When Rb2PdCr9S16 (P-1) is calculated with r²SCAN, the gain of a non-collinear order over the lowest collinear one is 0.0 meV per magnetic atom, the gain of a non-collinear order with the crystal held is 0.0 meV per magnetic atom, the gain of a non-coplanar order over the lowest flat or collinear one is 0.0 meV per magnetic atom, the gain of the lowest order found, collinear or not, over the try's own is 0.0 meV per magnetic atom, the net moment per magnetic atom with spins free to turn is 0.00 μB and the magnetisation with spins free to turn is 0.00 T.
When hexagonal Mn4PbSb3 (P63/mmc, hexagonal) is calculated with r²SCAN, the gain of a non-collinear order over the lowest collinear one is 0.0 meV per magnetic atom, the gain of a non-collinear order with the crystal held is 0.0 meV per magnetic atom, the gain of a non-coplanar order over the lowest flat or collinear one is 0.0 meV per magnetic atom, the gain of the lowest order found, collinear or not, over the try's own is 0.0 meV per magnetic atom, the net moment per magnetic atom with spins free to turn is 3.70 μB and the magnetisation with spins free to turn is 0.98 T.
When Li3Mn2SnAs (P4mm) is calculated with r²SCAN, the gain of a non-collinear order over the lowest collinear one is 0.0 meV per magnetic atom, the gain of a non-collinear order with the crystal held is 0.0 meV per magnetic atom, the gain of a non-coplanar order over the lowest flat or collinear one is 0.0 meV per magnetic atom, the gain of the lowest order found, collinear or not, over the try's own is 0.0 meV per magnetic atom, the net moment per magnetic atom with spins free to turn is 0.00 μB and the magnetisation with spins free to turn is 0.00 T.
When monoclinic CuMnF4 (Pc, monoclinic) is calculated with r²SCAN+U, the gain of a non-collinear order over the lowest collinear one is 0.0 meV per magnetic atom, the gain of a non-collinear order with the crystal held is 0.0 meV per magnetic atom, the gain of a non-coplanar order over the lowest flat or collinear one is 0.0 meV per magnetic atom, the gain of the lowest order found, collinear or not, over the try's own is 0.0 meV per magnetic atom, the net moment per magnetic atom with spins free to turn is 2.00 μB and the magnetisation with spins free to turn is 0.64 T.
When rhombohedral Ni3MnFe2O8 (R-3m, rhombohedral) is calculated with r²SCAN, the gain of a non-collinear order over the lowest collinear one is 0.0 meV per magnetic atom, the gain of a non-collinear order with the crystal held is 0.0 meV per magnetic atom, the gain of a non-coplanar order over the lowest flat or collinear one is 0.0 meV per magnetic atom, the gain of the lowest order found, collinear or not, over the try's own is 0.0 meV per magnetic atom, the net moment per magnetic atom with spins free to turn is 0.17 μB and the magnetisation with spins free to turn is 0.08 T.
We ran r²SCAN on RbMnFeS3 (C2221) and found that its gain of a non-collinear order over the lowest collinear one is 0.0 meV per magnetic atom, its gain of a non-collinear order with the crystal held is 0.0 meV per magnetic atom, its gain of a non-coplanar order over the lowest flat or collinear one is 0.0 meV per magnetic atom, its gain of the lowest order found, collinear or not, over the try's own is 0.0 meV per magnetic atom, its net moment per magnetic atom with spins free to turn is 0.00 μB and its magnetisation with spins free to turn is 0.00 T.
When tetragonal GdNi2B2C (I4/mmm, tetragonal) is calculated with r²SCAN, the gain of a non-collinear order over the lowest collinear one is 0.0 meV per magnetic atom, the gain of a non-collinear order with the crystal held is 0.0 meV per magnetic atom, the gain of a non-coplanar order over the lowest flat or collinear one is 0.0 meV per magnetic atom, the gain of the lowest order found, collinear or not, over the try's own is 0.0 meV per magnetic atom, the net moment per magnetic atom with spins free to turn is 7.28 μB and the magnetisation with spins free to turn is 1.30 T.
We ran r²SCAN on monoclinic Sr2NbMoO6 (P21/c, monoclinic) and found that its gain of a non-collinear order over the lowest collinear one is 0.0 meV per magnetic atom, its gain of a non-collinear order with the crystal held is 0.0 meV per magnetic atom, its gain of a non-coplanar order over the lowest flat or collinear one is 0.0 meV per magnetic atom, its gain of the lowest order found, collinear or not, over the try's own is 10.4 meV per magnetic atom, its net moment per magnetic atom with spins free to turn is 0.00 μB and its magnetisation with spins free to turn is 0.00 T.
When tetragonal Mn2FeGe (P4/mmm, tetragonal) is calculated with DFT-LDA, the gain of a non-collinear order over the lowest collinear one is 24.6 meV per magnetic atom, the gain of a non-collinear order with the crystal held is 26.1 meV per magnetic atom, the gain of a non-coplanar order over the lowest flat or collinear one is 0.0 meV per magnetic atom, the gain of the lowest order found, collinear or not, over the try's own is 24.6 meV per magnetic atom, the angle between the nearest spins that lie on no one line is 47 ° and the net moment per magnetic atom with spins free to turn is 1.77 μB.
We ran r²SCAN+U on Na4Mn3Si2O9 (P-62m) and found that its gain of a non-collinear order over the lowest collinear one is 9.0 meV per magnetic atom, its gain of a non-collinear order with the crystal held is 11.8 meV per magnetic atom, its gain of a non-coplanar order over the lowest flat or collinear one is 0.0 meV per magnetic atom, its gain of the lowest order found, collinear or not, over the try's own is 9.0 meV per magnetic atom, its angle between the nearest spins that lie on no one line is 120 ° and its net moment per magnetic atom with spins free to turn is 0.00 μB.
When tetragonal Ba3HfRe2O9 (P4/mmm, tetragonal) is calculated with r²SCAN, the gain of a non-collinear order over the lowest collinear one is 0.0 meV per magnetic atom, the gain of a non-collinear order with the crystal held is 0.0 meV per magnetic atom, the gain of a non-coplanar order over the lowest flat or collinear one is 0.0 meV per magnetic atom, the gain of the lowest order found, collinear or not, over the try's own is 0.0 meV per magnetic atom, the net moment per magnetic atom with spins free to turn is 0.00 μB and the magnetisation with spins free to turn is 0.00 T.
When cubic ThMn2 (Fd-3m, cubic) is calculated with r²SCAN, the gain of a non-collinear order over the lowest collinear one is 0.0 meV per magnetic atom, the gain of a non-collinear order with the crystal held is 0.0 meV per magnetic atom, the gain of a non-coplanar order over the lowest flat or collinear one is 0.0 meV per magnetic atom, the gain of the lowest order found, collinear or not, over the try's own is 0.0 meV per magnetic atom, the net moment per magnetic atom with spins free to turn is 0.00 μB and the magnetisation with spins free to turn is 0.00 T.